{"compound": "tetragonal Cu₂ZnGeSe₄ (001) on cubic SrO (100)", "method": "r2SCAN+rVV10", "work of separation [J/m²]": 0.64, "shortest distance across [Å]": 1.90, "interface dipole [eV]": 1.26}